{"compound": "TiN (titanium nitride)", "space_group": "Fm-3m, #225", "system": "under [221] uniaxial tensile stress", "method": "r²SCAN", "remark": "past the first instability in r2SCAN", "true tensile stress (at 12.5% tensile strain) [GPa]": 45.5}
{"compound": "InAs", "space_group": "F-43m", "system": "in uniaxial strain normal to (100), lateral lattice held", "method": "RPBE", "true tensile stress (at 36% tensile strain) [GPa]": 11.5, "true tensile stress (at 39% tensile strain) [GPa]": 11.5, "true tensile stress (at 42% tensile strain) [GPa]": 11.4, "true tensile stress (at 45% tensile strain) [GPa]": 11.2}
{"compound": "CuI", "space_group": "F-43m", "system": "in tension along [100], other stresses relaxed", "method": "RPBE", "remark": "past the first instability in r2SCAN", "true tensile stress (at 45% tensile strain) [GPa]": 10.1, "true tensile stress (at 47.5% tensile strain) [GPa]": 10.3, "true tensile stress (at 50% tensile strain) [GPa]": 10.5, "true tensile stress (at 52.5% tensile strain) [GPa]": 10.7, "true tensile stress (at 55% tensile strain) [GPa]": 10.8, "true tensile stress (at 57.5% tensile strain) [GPa]": 10.9}
{"compound": "GaAs (gallium arsenide)", "space_group": "F-43m, #216", "system": "ordered alloy with bismuth at a site fraction x = 1/8 on the arsenic sublattice, neutral Ga8As7Bi supercell, space group F-43m, uniaxial tension along [111], all other stress components relaxed", "method": "RPBE", "true tensile stress (at 1% tensile strain) [GPa]": 0.98, "true tensile stress (at 2.5% tensile strain) [GPa]": 2.42, "true tensile stress (at 5% tensile strain) [GPa]": 4.55, "true tensile stress (at 7.5% tensile strain) [GPa]": 6.29, "true tensile stress (at 10% tensile strain) [GPa]": 7.55, "true tensile stress (at 12.5% tensile strain) [GPa]": 8.24}
{"compound": "Ru (ruthenium)", "space_group": "P63/mmc, #194", "system": "ordered alloy with niobium at a site fraction x = 1/16 on the ruthenium sublattice, neutral Ru15Nb supercell, space group P-6m2, uniaxial tension along [0001], all other stress components relaxed", "method": "RPBE", "true tensile stress (at 1% tensile strain) [GPa]": 4.86, "true tensile stress (at 2.5% tensile strain) [GPa]": 11.6, "true tensile stress (at 5% tensile strain) [GPa]": 21.4, "true tensile stress (at 7.5% tensile strain) [GPa]": 29.4, "true tensile stress (at 10% tensile strain) [GPa]": 34.4, "true tensile stress (at 11.2% tensile strain) [GPa]": 35.0}
{"compound": "HfC", "space_group": "Fm-3m", "system": "in tension along [111], other stresses relaxed", "method": "RPBE", "true tensile stress (at 1% tensile strain) [GPa]": 4.06, "true tensile stress (at 2.5% tensile strain) [GPa]": 10.1, "true tensile stress (at 5% tensile strain) [GPa]": 20.0, "true tensile stress (at 7.5% tensile strain) [GPa]": 29.3, "true tensile stress (at 10% tensile strain) [GPa]": 38.1, "true tensile stress (at 12.5% tensile strain) [GPa]": 46.1}
{"compound": "V", "space_group": "Im-3m", "system": "in tension along [111], other stresses relaxed", "method": "r²SCAN", "true tensile stress (at 1% tensile strain) [GPa]": 0.51, "true tensile stress (at 2.5% tensile strain) [GPa]": 1.69, "true tensile stress (at 5% tensile strain) [GPa]": 3.50, "true tensile stress (at 5.6% tensile strain) [GPa]": 3.65, "true tensile stress (at 6.2% tensile strain) [GPa]": 3.71, "true tensile stress (at 6.9% tensile strain) [GPa]": 3.72}
{"compound": "Cu", "space_group": "Fm-3m", "system": "ordered alloy with W on 1 of 16 Cu sites, neutral Cu15W cell of symmetry Im-3m, in tension along [110], other stresses relaxed", "method": "r²SCAN", "true tensile stress (at 8.1% tensile strain) [GPa]": 4.52, "true tensile stress (at 8.8% tensile strain) [GPa]": 4.20, "true tensile stress (at 10% tensile strain) [GPa]": 3.24}